Calculated properties

Formula  Space group  Functional  Volume [Å³/atom]
C12H13ClN2O4  P-1  r²SCAN+rVV10  9
AgSbSe2  C2/c  r²SCAN+rVV10  25
In3Zn2Sr2  Cmcm, orthorhombic  r²SCAN  27
Y5V2O12  C2/m  r²SCAN+U  13
Tm11Ce4S22  C2/m, monoclinic  r²SCAN  23
Sr3Mg3Sn8  Immm  r²SCAN  29
CuPdRhSb  F-43m, cubic  r²SCAN  15
Cu3CrP4O16  Pm, monoclinic  r²SCAN+U  12